Calculated properties

oxidation by aqueous H₂O₂ of the Ge–H bond in SiGe modeled as a Ge(SiH₃)F₂–H cluster, reactants plus 3 explicit H2O, etchant conc. 1 M, multistep oxidative route / r2SCAN-D4/SMD//B3LYP-D4 (remark: this method missed its lab check) / Gibbs energy of the reactant complex relative to the separated reactants (25 °C) 17.3 kJ/mol / Gibbs energy of the intermediate relative to the separated reactants (adduct, 25 °C) 28.9 kJ/mol / Gibbs energy of the second transition state relative to the separated reactants (H-O forms, Ge-H breaks and O-O breaks, 25 °C) 82.1 kJ/mol / Gibbs energy of the product complex relative to the separated reactants (25 °C) -367.3 kJ/mol
Si(100)-(2×1), with one Cl on each dimer atom, one impact of a neutral 15 eV Ar atom, incident along the normal, aimed at a point 0.1 Å from the middle of the widest gap between the top atoms, on a line that passes 1.90 Å from Si 1.2 Å below the top and 0.15 Å from Si 2.5 Å below the top, slab at 0 K, at the moment of the greatest force on the projectile / PBEsol on r2SCAN geometries (remark: not checked against measurements; one trajectory, not a mean) / potential energy (relative to the slab at rest and the projectile far away) 8.53 eV
Si0.5Ge0.5(100)-(2×1), with one Cl on each dimer atom, etch step (*Ge)SiCl3 → *GeCl + SiCl2(g) (SiCl2 leaving; once the site has reacted with 2 Cl2), at the Si that starts bonded to Cl at 2.07, Cl at 2.07, Cl at 2.08, Cl at 2.69 and Ge at 2.55 Å, whose 2.07 Å bond breaks, whose 2.55 Å bond breaks, 1.22 nm² cell / r2SCAN+rVV10 (remark: this method missed its lab check on desorption; includes the strain of a crowded layer; may include the relief of strain in an etched pit; one random arrangement of the alloy; other bonds change too) / reaction energy (to the separated products) 1.26 eV / desorption energy of the gaseous product 0.31 eV
(Zn, Ti)-codoped w-AlN with Zn on 16.7% and Ti on 16.7% of cation sites, (0001) layer biaxially strained by -1%, one quasi-random Al₃₂Zn₈Ti₈N₄₈ structure, one polar domain / DFT (LDA) (remark: not checked against measurements) / elastic constant C11 347 GPa / elastic constant C12 159 GPa / elastic constant C13 133 GPa / elastic constant C33 316 GPa / elastic constant C44 87 GPa
Si₃N₄ (amorphous, 4.3 NH₂ + 4.3 NH per nm²), C atom (bonded to 3 H and N; C-N 1.48 Å; one of 7 alike) of intact adsorbed Hf(NMe2)4, areal coverage of 0.86 per square nanometer / r2SCAN ΔSCF on r2SCAN+rVV10 geometries (remark: not checked against measurements; one small patch, and a learned potential made the glass; the surface is metastable, as it has a lower form; a bond of the surface opens) / core-level C 1s binding-energy shift (relative to C bonded to 3 H and N in gaseous Hf(NMe2)4) -1.11 eV / initial-state part of the C 1s shift (relative to C bonded to 3 H and N in gaseous Hf(NMe2)4) 0.07 eV / final-state (screening) part of the C 1s shift (relative to C bonded to 3 H and N in gaseous Hf(NMe2)4) -1.18 eV
combined attack of HF and H₃O⁺ on a TaO(OH)₂-OTaO(OH)₂ cluster representing Ta₂O₅ with Ta–O bond rupture in aqueous medium, 3 additional explicit water molecules, 1 M preassociated etchant, incoming ligand binds to the metal first / ωB97M-V/SMD//B3LYP-D4 (remark: this method missed its lab check; includes the metal's uptake of water; the metal may hold too few waters; forms with a further bridge, which can be much lower, were left out) / Gibbs energy of the product complex relative to the separated reactants (25 °C) -98.3 kJ/mol
surface decomposition of CH₃CCH₃* to CH₃CCH₂* + H* on the Al termination of Al₃Ti(110) / rev-vdW-DF2 (remark: not checked against measurements) / reaction energy (each species adsorbed separately) 0.34 eV
Si–N bond scission by aqueous HF/HCl in the SiN_x model cluster Si(NH₂)₂(OH)-NHSiH₃, associative reaction path, 1 M etchant as a preformed complex, 3 added explicit waters / ωB97M-V/SMD//B3LYP-D4 (remark: this method missed its lab check; the change with temperature is unreliable; probably overstates the barrier, as another protonated group would leave first; ωB97M-V's Si-N barriers are far below those from measured etch rates) / Gibbs energy barrier at 80 °C (largest rise from the reactants or any minimum reached first) 48.0 kJ/mol / log10 of the Eyring rate per bond in s⁻¹ (80 °C, 1 mol/L of preassociated etchant) 5.8
H₃PO₄-assisted aqueous Si–N bond hydrolysis at Si(OH)₂-NH in the cyclic silicon nitride cluster model Si(OH)₂NH(SiH₂NH)₃, extra explicit waters: 3, etchant: 1 M, mechanism: associative / LC-ωPBE-D3(BJ)/SMD//B3LYP-D4 (remark: this method missed its lab check; the change with temperature is unreliable; ωB97M-V's Si-N barriers are far below those from measured etch rates) / log10 of the Eyring rate per bond in s⁻¹ (80 °C, 1 mol/L of etchant) 4.0 / log10 of the Eyring rate per bond in s⁻¹ (160 °C, 1 mol/L of etchant) 3.6
gas-phase reaction e + SiCl₂ → SiCl + Cl⁺ + 2e / CCSD(T)//ωB97X-D3(BJ) (remark: not checked against measurements) / thermochemical threshold energy at 0 K 17.31 eV
an isolated pair of neutral F and Ti atoms, lowest electronic state found, relative to the separate atoms / scalar-relativistic r2SCAN (remark: not checked against measurements) / interaction energy (0.125 Å apart) 9887.5 eV / interaction energy (0.15 Å apart) 7222.7 eV / interaction energy (0.2 Å apart) 4165.8 eV / interaction energy (0.25 Å apart) 2592.2 eV / interaction energy (0.3 Å apart) 1722.1 eV / interaction energy (0.35 Å apart) 1209.6 eV
monoclinic (P21/c) ZrO2 with N on 3.12% of the anion sites and H on 3.12% of the anion sites, supercell of Zr₃₂O₆₀N₂H₂, σ_ij = 0 for all components / DFT-HSE06 / mean static permittivity (at fixed strain) 19.1 / lowest principal static permittivity (at fixed strain) 16.5 / middle principal static permittivity (at fixed strain) 20.0 / highest principal static permittivity (at fixed strain) 20.8
Bi₃Se₄ (R-3m), after r2SCAN structural relaxation / r2SCAN + Boltzmann transport with a constant relaxation time (remark: this method missed its lab check on Hall coefficients for a constant mean free path; without dispersion, so weakly bound layers or chains may lie too far apart; so anisotropic that a polycrystal's value can lie far from the mean) / ordinary weak-field Hall coefficient at 295 K (negative if electron-like) (field along a) -17.7 ×10⁻¹⁰ m³/C / ordinary weak-field Hall coefficient at 295 K (negative if electron-like) (field along c) 11.0 ×10⁻¹⁰ m³/C / ordinary weak-field Hall coefficient at 295 K (negative if electron-like) (averaged over directions) -8.15 ×10⁻¹⁰ m³/C
adlayer of Cp on Si-terminated tetragonal MoSi2(112), simulation cell of 1.24 nm² in the surface plane / rev-vdW-DF2 (remark: not checked against measurements) / mean formation energy per adsorbate (0.8 per nm², against CH4(g) and H2(g)) 4.96 eV / mean formation energy per adsorbate (1.6 per nm², against CH4(g) and H2(g)) 5.06 eV / mean formation energy per adsorbate (2.4 per nm², against CH4(g) and H2(g)) 5.11 eV / mean formation energy per adsorbate (3.2 per nm², against CH4(g) and H2(g)) 5.11 eV / mean formation energy per adsorbate (4.0 per nm², against CH4(g) and H2(g)) 5.24 eV / mean formation energy per adsorbate (4.8 per nm², against CH4(g) and H2(g)) 5.49 eV
wz-ZnO with a cation-site Ca concentration of 8.33%, (0001)-oriented film at +1% biaxial strain, single Zn₄₄Ca₄O₄₈ special quasirandom structure / DFT (LDA) (remark: not checked against measurements) / longitudinal sound speed along c at open circuit 6.12 km/s
Co (P6₃/mmc), (0001) cleavage through a layer of interstitial H, hydrogen sheet concentration 6.37/nm², equivalent to 1 in every 3 primitive planar cells, neutral supercell, to be split at an interlayer distance of 1.98 Å, H in the still intact crystal / DFT-PBEsol / Bader charge of H -0.26 e / shortest H-Co distance 1.769 Å / magnetic moment of H 0.02 μB / expansion normal to the sheet 0.05 Å
surface reaction CH₃CNHCH₃_ads → CH₃CNHCH₂_ads + H_ads on single-crystal Ir(111) / harmonic transition-state theory on optB88-vdW//rev-vdW-DF2 (remark: the same calculation in rev-vdW-DF2 missed its lab check on barriers) / log10 of the forward rate constant in s⁻¹ (200 °C) 4.6 / log10 of the forward rate constant in s⁻¹ (300 °C) 6.3 / log10 of the forward rate constant in s⁻¹ (400 °C) 7.4 / log10 of the backward rate constant in s⁻¹ (300 °C, per site at unit coverages) 3.4
polar orthorhombic (space group No. 29) Hf₀.₅Zr₀.₅O₂ with Mg on 3.12% of cation sites, compensating V_O on 1.56% and uncompensated V_O on 3.12% of O sites, zero stress, single Zr₁₆Hf₁₅MgO₆₁ SQS, single domain, axis 1 ∥ long axis, axis 3 ∥ P (fluorite reference) / DFT-r2SCAN (remark: not checked against measurements) / elastic constant C44 77 GPa / elastic constant C55 73 GPa / elastic constant C66 111 GPa
aqueous cleavage of the Si-C bond of Si(OH)3-CH2OH (a cluster model of a low-k film, as made or after a plasma) by water, extra explicit H2O: 3, medium: pure water, mechanism: associative / PBE0-D3(BJ)/SMD//B3LYP-D4 (remark: this method missed its lab check) / Gibbs energy barrier at 25 °C (largest rise from the reactants or any minimum reached first) 169.9 kJ/mol / log10 of the Eyring rate per bond in s⁻¹ (25 °C, in pure water) -17.0
gas-phase ion-pair formation e⁻ + RuCpH(CO)2 → RuH(CO)2⁺ + Cp⁻ + e⁻ / r2SCAN-D4//ωB97X-D3(BJ) (remark: not checked against measurements) / thermochemical threshold energy at 0 K 10.26 eV
reaction SnBrI₂(g) + e⁻ → SnI₂⁺(g, rearranged) + Br⁻(g) + e⁻ / PBE0-D3(BJ)//ωB97X-D3(BJ) (remark: not checked against measurements) / thermochemical threshold energy at 0 K 7.06 eV
NiCl₂(10-14) slab, reaction NiI2* → Ni vacancy + NiI2(g) at a top Ni atom (originally bonded to 5 Cl), lateral cell area of 1.44 nm² / HSE06-D3(BJ)//r2SCAN+rVV10 (remark: not checked against measurements) / desorption energy of the etch product 3.33 eV
bare C54-TiSi2(001), intact adsorbed H2, coverage 0.64 per nm² / r2SCAN on r2SCAN+rVV10 geometries (remark: the thin slab distorts; the surface is metastable, as it has a lower form) / work function with the adsorbate 3.69 eV
a-In-Ga-O (cation ratio In:Ga = 3:1), O atom (bonded to 2 In and 1 Ga; 3.44 Å from the defect) (the higher in coupling of 2 such) at an O vacancy (charge 0; the missing O was bonded to 1 In and 2 Ga; nearest metals Ga at 2.0 Å, In at 2.0 Å, Ga at 2.7 Å, Ga at 3.2 Å and In at 3.5 Å) / HSE06 on r2SCAN geometries (remark: such values missed their lab check; a learned potential made the glass) / quadrupole coupling C_Q of ¹⁷O 5.82 MHz